Simulation summary

Within r2SCAN, the Ni<sub>Si</sub> defect in CaF2-type cobalt disilicide (on 1 of 32 sublattice sites) is found to have a lattice parameter a of 5.315 angstrom, an average of the 4 shortest interatomic distances from the doping site of 2.301 angstrom and a ΔV/V (per-atom volumes) of -0.011 %.
Within r²SCAN+SOC, the As<sub>Cu</sub> defect in orthorhombic lanthanum copper oxide (La<sub>2</sub>Cu<sub>2</sub>O<sub>5</sub>) [Pbam, orthorhombic] (on 1 of 8 sublattice sites) (remark: doubtful: it includes the strain energy of another functional's geometry) is found to have a substitution energy E<sub>sub</sub> of -0.2 eV.
A (11-20) slab of hexagonal strontium indium nitride (SrIn<sub>2</sub>N<sub>2</sub>) [P6<sub>3</sub>/mmc, hexagonal] (slab thickness = 3.5 Å) was studied in LDA, where its IP equals 3.0 eV.
Within r²SCAN+rVV10, a (10-10) slab of trigonal NiCu<sub>5</sub> intermetallic [P-3m1, trigonal] (slab thickness = 8.7 Å) is found to have an E<sub>vac</sub> − E<sub>F</sub> of 4.6 eV.
Within r2SCAN, Pb2SiGe7 [Imm2] is found to have a density of states within about 0.4 eV of the Fermi energy of 0.086 states/eV per atom and a mixing energy relative to PbSi<sub>4</sub> and PbGe<sub>4</sub> in the Imm2 structure of 0.502 meV per atom.
The (010) surface of Ti2VSi2Ge [Cmmm] (12.8 Å film) was studied in optPBE-vdW (remark: doubtful: it includes the strain energy of another functional's geometry), where its surface energy σ equals 1.1 J/m2.
Within PBEsol, cubic barium gold phosphide (Ba<sub>2</sub>AuP) [Fm-3m, cubic] is found to have a calculated direct band gap of 0.773 eV.
The Si<sub>Ge</sub> defect (9-fold site) in orthorhombic palladium nickel germanide (Pd<sub>3</sub>Ni<sub>4</sub>Ge<sub>4</sub>) [Imm2, orthorhombic] (on 1 of 12 sublattice sites) was studied in PBEsol, where its density of states within about 0.4 eV of the Fermi energy equals 0.427 states/eV per atom.
Within PBEsol, the C<sub>i</sub><sup>×</sup> defect in hexagonal Ru<sub>3</sub>Co intermetallic [P-6m2, hexagonal] (calculated in a cell of 36 atoms) is found to have a density of states within about 0.4 eV of the Fermi energy of 0.936 states/eV per atom, a spin polarization near E<sub>F</sub> of -2.73 % and a max. atomic spin moment m<sub>s</sub> of 1.282 Bohr magnetons.
Within HSE06, orthorhombic Mg<sub>2</sub>ZnS<sub>2</sub>Se [Cmc2<sub>1</sub>, orthorhombic] is found to have a lattice parameter a of 12.03 angstrom, a unit-cell edge length b of 6.987 angstrom, a unit-cell edge length c of 6.541 angstrom, a density of 3.107 g/cc, an average nearest-neighbor distance ⟨d<sub>NN</sub>⟩ of 2.409 angstrom and a min. internuclear distance of 2.360 angstrom.
Within SOGGA11, the Sr<sub>Sn</sub><sup>×</sup> defect (8-fold site) in monoclinic Sr<sub>5</sub>Au<sub>2</sub>Sn<sub>5</sub> intermetallic [C2/m, monoclinic] (vs. pure elements, 36 atoms/cell) (remark: doubtful: it includes the strain energy of another functional's geometry) is found to have an E<sub>form</sub> of 1.8 eV.
Within BEEF-vdW, monoclinic ordered Ba<sub>1.5</sub>Sr<sub>0.5</sub>HfSe<sub>4</sub> [Pm, monoclinic] (remark: doubtful: it includes the strain energy of another functional's geometry) is found to have a formation energy from the elements of -1.8 eV/atom.